DFT results

Ta5N6 [#193], Mo(i) migration by DFT (r2SCAN) -> Bader charge of Mo (at the transition state) 1.37 e, magnetic moment of Mo (at the transition state) 1.38 μB, relaxation volume (at the transition state) 12.3 Å³, shortest Mo-N distance (at the transition state) 1.96 Å
W(110) slab with a p(2×1) array of O adatoms in threefold-coordinated hollows (½ monolayer), Mo atom (in C5MoO5; bonded to 5 C, and to O of the surface) of reacted Mo(CO)6 (split into C5MoO5 (on O) and CO (on W)), areal coverage of 0.88 per square nanometer by r2SCAN on r2SCAN+rVV10 geometries (remark: other products may be lower) -> Bader charge of Mo (ground state) 1.41 e, Bader charge of Mo (with the core hole, counting its charge) 1.15 e, adsorbate's gain of Bader electrons with the core hole (which overstates the charge transfer) 0.68